Simulation summary

We ran RPBE//rev-vdW-DF2 on the reaction MoCp(NO)* → Mo(NO)* + (Cp)* on Mo(110) (remark: the path may rise further; only an estimate, as no saddle converged) and found that its activation barrier from the adsorbed reactant is 1.24 eV. When the reaction Hf(NMe2)4 → Hf(NMe2)3* + NMe2* (Hf(NMe2)4 = tetrakis(dimethylamido)hafnium) at a full inhibitor layer of butylphosphonic acid (bound by BuPO3H2 → PC4H10O3* + ½ H2; 5.7 per nm²) on bare Ru(0001) surface (1.57 nm² cell, gas at 10 Pa) is calculated with transition-state theory on optB88-vdW//r²SCAN+rVV10 (remark: not checked against measurements; a structure isn't fully relaxed; a surface atom is drawn up, over an unknown barrier; from a constrained structure, not a true saddle; the reference layer relaxed to a lower form; with estimated vibrations), the log10 of the rate constant of the reaction from the adsorbed state in s⁻¹ (250 °C) is -48.7. When Sn_In with added H near the a-Al2O3/a-In3GaZn2O8 interface (0.0 Å into the amorphous Al2O3 from interface 1) is calculated with DFT (r2SCAN) (remark: one site in one model; shallow levels aren't counted), the stable charge across the gap of amorphous In3GaZn2O8 is 2 e. When gaseous EtOH (name: ethanol) is calculated with ωB97M-V without VV10//ωB97X-D3(BJ), the dipole moment is 1.59 D and the mean static electronic polarizability is 4.98 Å³. When a free-standing (001) film of 2 cation layers cut from polar orthorhombic (Pca21) ZrO2 (polar axis c, with 1 × (F⁻ added on the positive face and O replaced by F on the negative face) per 27 Å² cell, faces named by its polarization as cut) is calculated with r²SCAN+rVV10 (remark: not checked against measurements; the film left that phase as it relaxed, and what it became depends on the search), the excess stress per face along the cell's 5.06 Å edge (positive if tensile) is -0.21 N/m, the excess stress per face perpendicular to the cell's 5.06 Å edge (positive if tensile) is -1.10 N/m and the magnitude of the shear excess stress per face along the cell's 5.06 Å edge is 0.92 N/m. When BaBi3 (space group No. 221) (r2SCAN structure) is calculated with DFT-PBEsol (remark: without dispersion, so weakly bound layers or chains may lie too far apart; the lattice has imaginary phonons at 295 K in one or more functionals), the product ρλ of resistivity and mean free path (constant mean free path) is 13.6 ×10⁻¹⁶ Ω m². When C on O's site next to Ti on Hf's site in monoclinic HfO2 (space group P21/c) (charge +4, at a 3-fold site of O, C1 symmetry, local vibrational mode: the 3rd highest of 3) is calculated with DFT (r2SCAN) (remark: its lab check passed, but had no case like this; may lie within the host's longitudinal optical band), the isotope shift of the harmonic wavenumber (¹³C in place of ¹²C at the defect's C) is -4.2 cm-1. When the reaction Ti(NH2)I2* → TiI2* + NH2* on N/Ti-terminated TiN(100) is calculated with RPBE//rev-vdW-DF2, the activation barrier from the adsorbed reactant is 1.38 eV. When an O atom (of a hydroxyl; neighbours Ga at 1.97 Å (which has 5 O), In at 2.15 Å (6 O); H at 0.975 Å; 0.98 Å from the defect) at interstitial H (charge -1; as a hydroxyl; nearest metals Zn at 2.2 Å, Zn at 2.3 Å, Ga at 2.4 Å, In at 2.7 Å and In at 3.0 Å) in amorphous InGaZnO4 is calculated with DFT (r2SCAN) (remark: such values missed their lab check; a learned potential made the glass; it may ionize in a larger cell; metals trap two of the electrons, and in HSE06 such forms are almost never as stable as charge +1; includes a lasting rearrangement of the glass; the sign means little, as η is near 1), the quadrupole coupling C_Q of ¹⁷O is 5.54 MHz and the field-gradient asymmetry η is 0.88. We ran hybrid DFT (HSE06) on interstitial H near the a-HfO2/a-InGaZnO4 interface (5.2 Å into the amorphous HfO2 from interface 1, bonded to 1 O at charge +1, bonded to 2 Hf at charge -1, Fermi level at the VBM of amorphous InGaZnO4, against H2 molecules) (remark: one site in one model; not checked against measurements) and found that its formation energy (charge +1) is -4.09 eV. We ran DFT (r2SCAN) on aluminum (space group No. 225) (in tension along [221], other stresses relaxed) and found that its volume change (at 15% tensile strain) is 6.0 %. We ran DD-RSH-CAM on ruthenium replacing indium (Ru(In)) in c-indium(III) oxide (on the 8a site with 6 O neighbours at a mean 2.18 Å) and found that its distance from the Ru atom to its nearest neighbour, O (charge +3) is 1.95 Å, its displacement of the Ru atom from the lattice site (charge +3) is 0.01 Å, its distance from the Ru atom to its nearest neighbour, O (charge +2) is 1.96 Å, its displacement of the Ru atom from the lattice site (charge +2) is 0.00 Å, its distance from the Ru atom to its nearest neighbour, O (charge +1) is 2.02 Å and its displacement of the Ru atom from the lattice site (charge +1) is 0.00 Å. When the etch step (*O)2Si(OH)2 + HF(g) → (*O)SiF(OH)2 + *OH (HF breaking the Si-O back bond; once the site has reacted with 1 H2O) on amorphous SiO2 with 4.1 OH per nm² (at the Si that starts bonded to O at 1.61, O at 1.63, O at 1.63 and O at 1.63 Å, whose 1.63 Å bond breaks, 1.45 nm² cell) is calculated with HSE06-D3(BJ)//r²SCAN+rVV10 with a ωB97M-V cluster correction (remark: r2SCAN+rVV10 missed its lab check on barriers; one patch of a glass that a learned potential made; one site of one small amorphous model; the surface is metastable, as it has a lower form), the activation barrier (from the adsorbed state) is 1.35 eV, the transition-state energy (relative to the separated reactants) is 0.79 eV and the reverse barrier is 1.14 eV. We ran PBEsol ΔSCF on HSE06 geometries on a Hf atom (bonded to 6 O at 2.01 to 2.20 Å; 5.8 Å into the amorphous HfO2 from the interface) in a stack of HfO2/In-terminated InP(001) (remark: atoms' shifts narrowly missed their lab check; one small model of the interface; the frozen core made Hf's shifts 21% too large in test molecules) and found that its core-level Hf 4f binding-energy shift (relative to the mean line inside the amorphous HfO2) is 0.02 eV, its initial-state part of the Hf 4f shift (relative to the mean line inside the amorphous HfO2) is 0.00 eV and its final-state (screening) part of the Hf 4f shift (relative to the mean line inside the amorphous HfO2) is 0.02 eV. We ran LAK on r²SCAN geometries on an O atom (bonded to 1 In and 3 Zn; 3.82 Å from the defect) at an O vacancy holding two H (charge +2; as one H on metal and a hydroxyl; the missing O was bonded to 1 In, 1 Ga and 2 Zn; nearest metals Ga at 1.8 Å, Zn at 2.1 Å, In at 2.5 Å, Zn at 2.9 Å and Zn at 3.5 Å) in amorphous In-Ga-Zn oxide (In:Ga:Zn = 4:2:3) (remark: such values missed their lab check; a learned potential made the glass) and found that its quadrupole coupling C_Q of ¹⁷O is -1.23 MHz. We ran r²SCAN on r²SCAN+rVV10 geometries on intact adsorbed SiH(NMe2)3 on Al2O3 (amorphous, 7.2 surface OH per nm²) (coverage 0.90 per nm²) (remark: one small patch, and a learned potential made the glass; the surface is metastable, as it has a lower form) and found that its shift of the vacuum level by the adsorbate (relative to the adsorbate-free surface) is -1.13 eV.